Computed values

Q: What does HSE06 hybrid DFT give for the Nb5Ru3 (110) surface [P4/mmm] (9.0 Å thin film)?
A: The calculated band gap is 0.00 eV.

Task: estimate the HSE06 hybrid DFT result for Au3C4Nb8Sn [Imm2].
Answer: calculated band gap 0.00 eV

Q: What does HSEsol give for NiPdSi [P-62m]?
A: The calculated band gap is 0.00 eV.

Q: What does HSE06 hybrid DFT give for a (110) slab of Sc2ZnZr (thickness ≈ 9 Å, indices referred to the ordered cell, Al substituted for the outermost Sc)?
A: The calculated band gap is 0.00 eV.

Task: estimate the HSE06+D3(BJ) result for a freestanding sheet of Nb3Se8W [Cm] (2L).
Answer: calculated band gap 0.00 eV

Q: What does HSE06 hybrid DFT give for the Ag2ClF2 (001) surface [Fddd] (7.1 Å thin film)?
A: The calculated band gap is 0.00 eV.

Q: What does r2SCAN meta-GGA give for the Ag2Si4Y3 (010) surface [C2/m] (6.3 Å thin film)?
A: The calculated band gap is 0.00 eV.

Task: estimate the HSE06 hybrid DFT result for the CaZn (101) surface [Pm-3m] (10.2 Å thin film).
Answer: calculated band gap 0.00 eV

Task: estimate the HSE06 hybrid DFT result for the BaLaPd2Sb2 (11-20) surface [P-3m1] (4.6 Å thin film).
Answer: calculated band gap 0.00 eV

Q: What does HSE06 hybrid DFT give for PRhSe [P213]?
A: The calculated band gap is 1.86 eV.

Q: What does HSE06 hybrid DFT give for the (110) surface of Ti2Fe [I4/mmm] (6.3 Å film)?
A: The calculated band gap is 0.00 eV.

Task: estimate the r2SCAN meta-GGA result for the Ag2MgS4Ti (100) surface [I-4] (8.5 Å thin film).
Answer: calculated band gap 1.37 eV

Task: estimate the PBEsol+DMFT result for CoMn3P4 [Pm].
Answer: calculated band gap 0.00 eV

Task: estimate the GGA-PBEsol result for the Ge2Mo (0001) surface [P6222] (9.0 Å thin film).
Answer: calculated band gap 0.00 eV
In the lab, bulk Ge2Mo (phase not stated) shows a band gap of 0 eV (metallic, no gap).

Q: What does rev-vdW-DF2 give for Se2Ta5 [I4/mmm]?
A: The calculated band gap is 0.00 eV.

Q: What does r2SCAN+SOC give for In2MgPdPt2Zr3 [Amm2]?
A: The calculated band gap is 0.00 eV.

Task: estimate the MS0 result for Ir5MoTi4 [P4/mmm].
Answer: calculated band gap 0.00 eV

Q: What does HSE06+D3(BJ) give for YHI2 [R3m]?
A: The calculated band gap is 3.53 eV.

Task: estimate the r2SCAN meta-GGA result for the Ag2F8Sb (100) surface [C2/m] (10.0 Å thin film).
Answer: calculated band gap 0.00 eV

Task: estimate the HSE06 hybrid DFT result for Ta2WGe3Si3 [C2].
Answer: calculated band gap 0.00 eV

Task: estimate the GGA-PBEsol result for AuCuGe4P4 [P2/c].
Answer: calculated band gap 0.00 eV

Task: estimate the r2SCAN meta-GGA result for a (10-10) slab of Ir3Ti4 (approximately 13 Å thick).
Answer: calculated band gap 0.00 eV

Task: estimate the GGA-PBEsol result for Si2CGe [Cm].
Answer: calculated band gap 0.00 eV

Task: estimate the MN15 result for As3PSn2Zn2 [P1].
Answer: calculated band gap 2.25 eV

Q: What does HISS give for Cd2SSe2Zn [Cmc21]?
A: The calculated band gap is 2.38 eV.

Q: What does HSE06 hybrid DFT give for a (010) film of IrCo (about 8 Å thick ({0001} on the underlying hexagonal axes), with Ru for the outermost Co)?
A: The calculated band gap is 0.00 eV.

Task: estimate the HSE06 hybrid DFT result for the CdPb4Te5 (100) surface [C2/m] (15.4 Å thin film).
Answer: calculated band gap 0.99 eV

Q: What does GGA-PBEsol give for the CHf5N4 (100) surface [C2/m] (9.2 Å thin film)?
A: The calculated band gap is 0.00 eV.

Task: estimate the GGA-PBEsol result for the FeGa3Mg2 (10-10) surface [P63/mmc] (13.5 Å thin film).
Answer: calculated band gap 0.00 eV

Q: What does HSEsol give for the Cs2Po5 (001) surface [C2/m] (5.3 Å thin film)?
A: The calculated band gap is 1.08 eV.

Task: estimate the vdW-DF3-opt2 result for the Br4Cu2KLi (001) surface [I222] (8.3 Å thin film).
Answer: calculated band gap 2.29 eV

Task: estimate the HSE06 hybrid DFT result for β-NaS.
Answer: calculated band gap 2.45 eV